Simulation summary

With CCSD(T) with measured sublimation enthalpies, we obtain for the reaction RuH2(PF3)4(g) + 1/8 chd(g) → Ru(s) + 4 PF3(g) + 3/4 CH4(g) (chd: 1,3-cyclohexadiene) a heat of reaction at 298 K (ΔH) of 1.58 eV.

With CCSD(T)//ωB97X-D3(BJ), we obtain for the gas-phase dissociative electron attachment e⁻ + RuMe(CO)2 → RuMe(CO)⁻ + CO (remark: not checked against measurements; a ground state's spin is unsure) a thermochemical onset at 0 K of 0.35 eV.

Calculations on the etch step (*Si)2(*SiH)Si(OH) + H2O(g) + H2O(g) → (*Si)(*SiH)Si(OH)2 + *SiH + H2O(g) (H2O breaking the Si-Si back bond, with a second H2O as the proton's relay) on Si(100)-(2×1), with one H on each dimer atom (1.18 nm² cell) with r²SCAN+rVV10 (remark: this method missed its lab check on barriers) yield an activation energy from the adsorbed state of 1.66 eV, a ΔETS (relative to the separated reactants) of 0.69 eV and an activation energy of the reverse reaction, measured from the adsorbed products of 1.48 eV.

Calculations on an In atom (bonded to 5 O; to 6 O without the defect; 3.84 Å from the defect) at interstitial H (charge -1; as H on metal; nearest metals Ga at 1.5 Å, Ga at 2.5 Å, Zn at 2.8 Å, Ga at 3.3 Å and Ga at 3.4 Å) in a-InGaZnO4 at a low density of 5.53 g/cm³ with HSE06 on r²SCAN geometries (remark: such values missed their lab check, which had only other elements; a learned potential made the glass; usually not the lowest form at this charge; includes a lasting rearrangement of the glass) yield a ¹¹⁵In nuclear quadrupole coupling constant (C_Q) of 307 MHz.

Calculations on the reaction OH* + Si(nBu)(OH)3 → C4H11O3Si* + H2O (Si(nBu)(OH)3 = butyltrihydroxysilane) on amorphous SiO2 surface bearing 4.1 OH groups per nm² (1.45 nm² of surface per supercell) with HSE06-D3(BJ)//r²SCAN+rVV10 (remark: r2SCAN+rVV10 missed its lab check on barriers; one patch of a glass that a learned potential made; the reference surface relaxed to a lower form; the slab has a lower form) yield a saddle-point energy relative to the isolated reactants of 0.04 eV.

With CCSD(T)//ωB97X-D3(BJ), we obtain for I atom elimination from IrO2I upon gas-phase electron capture to leave the IrO2⁻ anion (remark: not checked against measurements; some of this molecule's thresholds have a large triples correction) a thermochemical onset at 0 K of -1.04 eV.

Calculations on a surface Ir atom (bonded to O and 9 Ir, and to C of the adsorbate; 1.1 Å below the adsorbate-free surface's top heavy atom; one of 2 alike) beside intact adsorbed CH2 on Ir(111), with a quarter layer of O in fcc hollows (2×2) (coverage 0.98 per nm²) with RPBE ΔSCF on r²SCAN+rVV10 geometries (remark: partly dissociated, with a bond stretched by over 18%; at best metastable, as a reacted form is lower) yield an Ir 4f7/2 core-electron binding energy (CEBE) from EF on a scale anchored to one measured line of 60.98 eV and an Ir 4f7/2 binding energy shift relative to the substrate peak of 0.17 eV.

Calculations on NbF5* + SiH3* → NbF4* + SiH3F* on NbSi2(10-12) (Si termination) with RPBE//rev-vdW-DF2 (remark: the saddle is only one stage's, and another may be higher; a lower path, on which other bonds change too, may exist; DFT didn't follow the whole path) yield an activation barrier from reactants adsorbed at infinite separation of 0.78 eV.

Calculations on a Zn atom (bonded to 5 O; 2.59 Å from the defect) at interstitial H (charge +1; as a hydroxyl; nearest metals Zn at 2.5 Å, In at 2.6 Å, Zn at 2.6 Å, Zn at 2.6 Å and Zn at 2.6 Å) in indium zinc oxide (amorphous, 1 In per 3 Zn) with HSE06 on r²SCAN geometries (remark: such values missed their lab check; a learned potential made the glass) yield a nuclear quadrupole coupling constant C_Q of ⁶⁷Zn of 12.1 MHz.

With rev-vdW-DF2 with spin-orbit coupling, we obtain for bilayer α-In2Se3 with AbBcA BaCcB stacking (tetrahedral sides facing away from each other) (out-of-plane pressure of 8 GPa, stacking labeled bottom to top, anions in uppercase) (remark: not checked against measurements; rough, as the gap is nearly or fully closed; a layer's own planes slip at some shifts, so it may keep its form only by symmetry; the stacking is a saddle in r2SCAN+rVV10 once the layers' own planes may shear) a valence band maximum with respect to the top-side vacuum level, at 0.46 of the Γ→K distance of -4.690 eV, a VBM weight on layer 1 from the bottom of 51 %, a VBM weight on layer 2 from the bottom of 49 %, a conduction band minimum at Γ relative to the top vacuum level of -4.717 eV, a proportion of the conduction-band-edge state localised in layer 1 from the bottom of 49 % and a proportion of the conduction-band-edge state localised in layer 2 from the bottom of 51 %.

Calculations on the gas-phase reaction AlMeCl2(C2H4) → AlMeCl2 + C2H4 with CCSD(T)//PBE0-D3(BJ) yield a bond dissociation energy at 298 K (as an enthalpy) of 39.1 kJ mol⁻¹.

With r²SCAN+rVV10//rev-vdW-DF2, we obtain for the reaction Ti(N(CH3)2)2Cl2* → Ti(CH3NCH2)(N(CH3)2)Cl2* + H* on N/Ti-terminated TiN(100) (remark: this method puts whole depositions too far uphill) a ΔE_rxn (species adsorbed separately) of 0.97 eV.

Calculations on Ba-alloyed rock-salt MgO containing 4 Ba in place of Mg per 16 formula units (one SQS supercell, lattice and ions fully relaxed) with HSE06 on r²SCAN+rVV10 geometries (remark: not checked against measurements; the rock-salt cell is probably only metastable; the rock-salt cell is partly reconstructed) yield an energy relative to 0.75 rock-salt MgO + 0.25 rock-salt BaO of 528.8 meV per formula unit.

With ωB97M-V//ωB97X-D3(BJ), we obtain for gaseous C7H4F3 (SMILES FC(F)(F)c1[c]cccc1) (remark: not checked against measurements) an adiabatic ionization energy of 8.64 eV.

Calculations on a single Pb atom inserted into an organosilicate glass network (SiCOH) with a 2:3 ratio of methyl groups to Si atoms (charge state 0, averaged over the lowest-energy site in each cell) with r2SCAN (remark: the glass is a bond-switching model) yield a Bader effective charge of Pb, positive for electron loss of 0.87 e and a total magnetic moment of 0 μB.

With r2SCAN, we obtain for the Cl_Mo substitutional defect at the (112) symmetric [1-10]-tilt grain boundary in C11b MoSi2 (one impurity atom per 0.82 nm²) (remark: not checked against measurements) a Rice-Wang strengthening energy per solute atom (positive = strengthening, negative = embrittling), solute left at its as-cleaved site of -4.78 eV, a solute-induced change in work of separation, without solute migration to a more stable surface site of -0.94 J m-2 and a surface segregation energy from a substitutional site in bulk MoSi2, solute left at its as-cleaved site (negative if bound) of -6.91 eV.